HSE06 run on 4H-carborundum, oxygen-for-carbon substitution, 4H polytype, hexagonal (h) C site, neutral, O relaxed off the site (remark: from a small supercell, whose images affect the defect strongly) finished: shortest O–Si distance among the neighbors of O and of its initial site = 1.74 angstrom, stretching constant k(O–Si) for the nearest Si among atoms neighboring O or its starting site = 9.5 eV/Å², d(O–Si) for the 2nd–3rd closest Si neighboring O or its starting site = 1.83 angstrom, O–Si stretching force constant for the 2nd to 3rd nearest Si atoms among the neighbors of O and of its initial site = 4.4 eV/Å², distance r(O–Si) to the 4th nearest Si (counting atoms neighbouring O or its site before relaxation) = 2.67 angstrom, radial force constant for the 4th shortest O–Si contact (counting Si atoms neighbouring O or its unrelaxed site) = 4.3 eV/Å²